Computed values

crystal	symmetry	case	theory	remark	result
C₂Ca	I4/mmm, #139	-	r2SCAN	-	lowest optical phonon at the zone centre (negative if imaginary) 232.3 cm⁻¹
AlBO3	R-3c	on the lattice of CrBO3	PET-OMat-S (machine-learned potential)	-	lowest optical phonon at the zone centre (negative if imaginary) 224.1 cm⁻¹
WC-type NbN	P-6m2	-	PET-OMat-S (machine-learned potential)	-	lowest optical phonon at the zone centre (negative if imaginary) 519.0 cm⁻¹
K₂NbO₆Ta	P4/mmm, #123	-1.2% uniaxial deformation along [001]	PBE	-	lowest optical phonon at the zone centre (negative if imaginary) -223.7 cm⁻¹
Mg3Be3Zn2S8	C2/m	-	MACE-MPA-0+D3(BJ) (machine-learned potential)	-	lowest optical phonon at the zone centre (negative if imaginary) -64.32 cm⁻¹
B₂NSb	P-6m2, #187	-	LDA	-	lowest optical phonon at the zone centre (negative if imaginary) -358.1 cm⁻¹
S₂V	-	sheet, cell parameters taken from TaS₂	PBE	-	lowest optical phonon at the zone centre (negative if imaginary) 170.7 cm⁻¹
cubic Heusler GaMnNi₂	-	-	PBEsol	-	lowest optical phonon at the zone centre (negative if imaginary) 169.6 cm⁻¹
ordered Ge₀.₅Sn₀.₅Se₂	Imma, #74	-	MACE-MPA-0 (machine-learned potential)	-	lowest optical phonon at the zone centre (negative if imaginary) 47.24 cm⁻¹
TiTa	Cmmm	-2.4% uniaxial strain along [100]	CHGNet 0.3.0 (machine-learned potential)	-	lowest optical phonon at the zone centre (negative if imaginary) 58.02 cm⁻¹
AlCu₂Pt	R3m, #160	-	PET-OMat-S (machine-learned potential)	-	lowest optical phonon at the zone centre (negative if imaginary) 46.20 cm⁻¹
AgO	P42/mmc	-0.8% biaxial strain in the (001) plane	PBEsol	-	lowest optical phonon at the zone centre (negative if imaginary) 117.1 cm⁻¹
GaTa	Cmmm, #65	+3% uniaxial deformation along [010]	MACE-MPA-0 (machine-learned potential)	-	lowest optical phonon at the zone centre (negative if imaginary) 45.79 cm⁻¹
Ti2SiGe	P2/m	+1.5% biaxial strain in the (001) plane	PET-OMAD-S (machine-learned potential)	-	lowest optical phonon at the zone centre (negative if imaginary) 109.5 cm⁻¹
geikielite (MgO₃Ti)	R-3, #148	P = 2.5 GPa	PET-MAD-S 1.6 (machine-learned potential)	-	lowest optical phonon at the zone centre (negative if imaginary) 232.6 cm⁻¹
ordered Ga₀.₅Al₀.₅Bi	P3m1, #156	-	PBEsol	-	lowest optical phonon at the zone centre (negative if imaginary) 25.40 cm⁻¹
Al₆NiRu	P-6m2, #187	-	PET-OMat-S (machine-learned potential)	-	lowest optical phonon at the zone centre (negative if imaginary) 94.18 cm⁻¹
As₄CaMgZn₄	P2/m, #10	-	PET-MAD-S 1.6+D3(BJ) (machine-learned potential)	-	lowest optical phonon at the zone centre (negative if imaginary) 64.09 cm⁻¹
CoNiPdPt	Cmmm, #65	-	EAM (force field)	-	lowest optical phonon at the zone centre (negative if imaginary) 67.79 cm⁻¹
PtRu	P4/mmm, #123	-	r2SCAN	-	lowest optical phonon at the zone centre (negative if imaginary) 157.1 cm⁻¹
CO₄Ti	Cmmm, #65	-	PBEsol	-	lowest optical phonon at the zone centre (negative if imaginary) -753.3 cm⁻¹
IMgScSe₂	I-4m2, #119	-	PBEsol	-	lowest optical phonon at the zone centre (negative if imaginary) 34.88 cm⁻¹
Ag2AuSn	Fm-3m	-	SevenNet-0 (machine-learned potential)	-	lowest optical phonon at the zone centre (negative if imaginary) 56.49 cm⁻¹
ordered InP₀.₅Sb₀.₅	P4/mmm, #123	-	PET-MAD-S 1.6 (machine-learned potential)	-	lowest optical phonon at the zone centre (negative if imaginary) -59.79 cm⁻¹
1T-S₂Ti	-	(0001) biaxial strain, ε = -1%	LDA	-	lowest optical phonon at the zone centre (negative if imaginary) 209.2 cm⁻¹
beta-NiZn	Pm-3m, #221	-2.4% uniaxial deformation along [001]	PBE	-	lowest optical phonon at the zone centre (negative if imaginary) 231.1 cm⁻¹
GaInSe₃	P6₃/mmc, #194	-	MACE-MPA-0 (machine-learned potential)	-	lowest optical phonon at the zone centre (negative if imaginary) -90.32 cm⁻¹
rutile GeO2	P42/mnm	+1.6% uniaxial strain along [100], other dimensions held	WC	-	lowest optical phonon at the zone centre (negative if imaginary) 117.4 cm⁻¹
CuNiAuZn	F-43m	-	PET-OMat-S (machine-learned potential)	-	lowest optical phonon at the zone centre (negative if imaginary) 122.5 cm⁻¹
BiO₆Pb₂Sc	P4/mmm, #123	-	MACE-MPA-0+D3(BJ) (machine-learned potential)	-	lowest optical phonon at the zone centre (negative if imaginary) -110.7 cm⁻¹
ordered Mg₀.₅Zn₀.₅O	R3m, #160	+2% biaxial strain parallel to (10-10), zero out-of-plane strain	PBE	-	lowest optical phonon at the zone centre (negative if imaginary) 123.0 cm⁻¹; mean electronic relative permittivity 3.908; long-wavelength refractive index (mean over directions) 1.977
Al₂NP	P3m1, #156	+1.2% uniaxial deformation along [1-100]	PW91	doubtful: the k-mesh, or the interpolation on it, may be too coarse	lowest optical phonon at the zone centre (negative if imaginary) 147.5 cm⁻¹